At the HLE16 level, the hexagonal LiAgC2(11-20) surface (No. 187) (d_slab = 5.6 Å) shows an E_vac − E_CBM of 3.69 eV. According to DFT-r2SCAN, the monoclinic Sr5N2S2(010) surface (No. 12) (d_slab = 9.7 Å) has an E_vac − E_CBM of 2.04 eV. According to DFT-r2SCAN, tetragonal Pd3PtCd2 (No. 123) has an a of 2.941 Å, a c-axis lattice parameter of 11.25 Å, a ρ of 12.62 g cm⁻³, a nearest-neighbor distance averaged over all atoms of 2.791 Å and an average distance d_avg from Cd to the 12 nearest atoms of 2.855 Å. According to PET-OMat-S (machine-learned potential), Ge substituting for In in InAl2As3 (Cc) (1 in 8) has a ΔE_sub of 0.81 eV.